{"compound": "lanthanum scandium oxide", "space_group": "P2_1/m", "method": "SevenNet-l3i5+D3(BJ) (machine-learned potential)", "bulk modulus B0 [GPa]": 91}
{"compound": "In2 Pt1", "space_group": "Fm-3m", "system": "substitutional Sn impurity at the Pt site (Sn_Pt), 6.25% Sn substitution", "method": "SG4", "remark": "doubtful", "electronic density of states near the Fermi level (within about 0.4 eV) [states/eV per atom]": 0.350}
{"compound": "CaY2In9", "space_group": "P4/mmm", "method": "HSEsol", "electronic density of states near the Fermi level (within about 0.4 eV) [states/eV per atom]": 0.403}
{"compound": "Ag2 Co1 Sc3", "space_group": "Cmmm", "method": "GGA-PBEsol", "E_f [eV atom⁻¹]": -0.31}
{"compound": "C2 Ta3", "space_group": "R-3c", "system": "(10-11)-oriented surface, film thickness 9.0 Å", "method": "GGA-PBEsol", "electron work function [eV]": 3.75}
{"compound": "In6 La5 Y1", "space_group": "Immm", "system": "(001)-oriented surface, film thickness 8.2 Å", "method": "HSE06 hybrid DFT", "electronic density of states near the Fermi level (within about 0.2 eV) [states/eV per atom]": 0.890}
{"compound": "HfZrTi2Nb4Ge4", "space_group": "Amm2", "method": "MACE-MPA-0 (machine-learned potential)", "cell volume per atom [Å³ per atom]": 17.9}
{"compound": "N4 V2 Zr1", "space_group": "Cmcm", "method": "r2SCAN meta-GGA", "cell volume per atom [Å³ per atom]": 9.7}